{"compound": "CeCl8Cs2", "space_group": "C2/m", "method": "HSE06", "calculated direct gap Eg^dir [eV]": 3.19, "calculated band gap in the presence of spin-orbit coupling [eV]": 3.10}
{"compound": "Mn3Te6Tl2", "space_group": "C2/m", "method": "r²SCAN+rVV10", "total DOS at the Fermi energy calculated with SOC [per eV per atom]": 0.40}
{"compound": "Al2GePd5", "space_group": "Pbam", "method": "r2SCAN", "plasma frequency [eV]": 4.38, "Fermi-surface rms average of vF [×10⁵ m/s]": 5.39, "interconnect figure of merit ρλ [×10⁻¹⁶ Ω m²]": 14.6, "lowest Drude plasma frequency [eV]": 3.89, "highest plasma frequency ωp in any direction [eV]": 5.08, "ρλ product along the best axis [×10⁻¹⁶ Ω m²]": 11.3}
{"compound": "C7H4CdN4O3", "space_group": "P2_1/c", "method": "r²SCAN+rVV10", "effective mass of conduction electrons along a direction inclined 7° to the reciprocal lattice vector a* [m₀]": 5.9, "electron m* at 7° relative to the c axis [m₀]": 8.9, "electron mass parallel to the b-axis [m₀]": 14}
{"compound": "Br6CeK3", "space_group": "P2_1/c", "method": "r²SCAN+U", "VBM offset between the two spin channels [eV]": 1.52, "energy of the other spin channel's band edge above the conduction band minimum [eV]": 0.86}
{"compound": "C16H13ClOS", "space_group": "Cc", "method": "r²SCAN+SOC", "r2SCAN+SOC band gap [eV]": 1.85}
{"compound": "AgN2P", "space_group": "I-42d", "method": "r2SCAN", "⟨q_Bader⟩(Ag) [e]": 0.56, "⟨q_Bader⟩(P) [e]": 3.62, "⟨q_Bader⟩(N) [e]": -2.09}
{"compound": "Sb2VZr6", "space_group": "P-62m", "method": "r2SCAN", "plasma frequency [eV]": 1.62, "Fermi-surface rms average of vF [×10⁵ m/s]": 1.67, "interconnect figure of merit ρλ [×10⁻¹⁶ Ω m²]": 35.0, "lowest Drude plasma frequency [eV]": 1.51, "highest plasma frequency ωp in any direction [eV]": 1.82, "ρλ product along the best axis [×10⁻¹⁶ Ω m²]": 29.5}
{"compound": "AgBa2Mg", "space_group": "Cmcm", "method": "r2SCAN", "⟨q_Bader⟩(Ba) [e]": 0.93, "⟨q_Bader⟩(Mg) [e]": 0.07, "⟨q_Bader⟩(Ag) [e]": -1.93}
{"compound": "AlAsCdSe", "space_group": "R3m", "method": "r²SCAN+rVV10", "bulk/shear modulus ratio": 2.33, "longitudinal speed of sound [km s⁻¹]": 4.58, "transverse elastic wave velocity vt [km s⁻¹]": 2.39, "Debye sound velocity vD [km s⁻¹]": 2.68, "θ_Debye [K]": 272, "minimum lattice contribution to the thermal conductivity [W/m-K]": 0.61}
{"compound": "Br6Cl2Fe2In", "space_group": "P1", "method": "r²SCAN+U+rVV10 shifted to the HSE06 gap", "long-wavelength index of refraction": 1.98, "optical permittivity ε_opt": 3.93, "589 nm refractive index": 2.15, "birefringence in the long-wavelength limit": 0.034, "birefringence Δn at 589 nm": 0.090, "threshold energy for direct absorption of 1 per micrometer [eV]": 1.59}
{"compound": "Fe5Nb", "space_group": "F-43m", "method": "r2SCAN", "wavelength of the dip in reflectivity [nm]": 470, "reflectance at the dip minimum [%]": 49}
{"compound": "BaPd3Sn2", "space_group": "P6/mmm", "method": "r2SCAN", "ΔHf [eV per atom]": -0.65}
{"compound": "PmRbSe2", "space_group": "R-3m", "method": "HSE06", "remark": "4f levels left out", "calculated electronic band gap [eV]": 2.65}
{"compound": "SrPd5Sn3", "space_group": "Cmcm", "method": "r2SCAN", "N(EF) [per eV per atom]": 0.44}
{"compound": "CPtSc3", "space_group": "Imma", "method": "r2SCAN", "principal EFG component Vzz at the C site [×10²¹ V/m²]": 0.14, "asymmetry parameter η of the C EFG tensor": 0.97}
{"compound": "Cr2Ni9W", "space_group": "P4/mmm", "method": "r2SCAN", "reflectance (λ = 450 nm) [%]": 65, "reflectance (λ = 550 nm) [%]": 65, "reflectance (λ = 633 nm) [%]": 63, "reflectance (λ = 650 nm) [%]": 63}
{"compound": "Cs2KTl3Br6", "space_group": "C2/m", "method": "r²SCAN+rVV10", "Tl 6p orbital occupancy per atom": 0.8, "Br 4p orbital occupancy per atom": 5.6, "barycentre of the filled part of the Br 4p band referenced to the valence band edge Ev [eV]": -1.29}
{"compound": "Br10Ca3Rb4", "space_group": "I4/mmm", "method": "r²SCAN+SOC", "spin splitting ΔEVB [meV]": 0.00, "spin-splitting coefficient αVB [eV Å]": 0.00, "conduction band spin-splitting energy [meV]": 0.00, "spin-splitting strength α in the conduction band [eV Å]": 0.00}
{"compound": "PSc2Te", "space_group": "R-3m", "method": "r2SCAN", "shortest Sc–P bond length [Å]": 2.64, "shortest Sc–Te bond length [Å]": 2.98}
{"compound": "Ba4BrClSe2", "space_group": "P2/m", "method": "r²SCAN+rVV10", "ρλ figure of merit along the worst transport axis [×10⁻¹⁶ Ω m²]": 26.6}
{"compound": "O8TbTlW2", "space_group": "C2/c", "method": "r2SCAN", "m*_DOS (electrons) [m₀]": 3.9, "effective density of states at the conduction band edge at 300 K [per cm³]": 1.9e+20, "E_CB2 − E_CB1 [eV]": 0.22, "effective mass of a hole (m*h) [m₀]": 1.5, "mdh* [m₀]": 1.5, "Nv at 300 K [per cm³]": 4.4e+19}
{"compound": "HfSc2Zn3", "space_group": "P-3m1", "method": "r2SCAN", "B0 [GPa]": 95}
{"compound": "AuCa3Pt8", "space_group": "R3m", "method": "r2SCAN", "cell volume per atom [A^3/atom]": 18.2}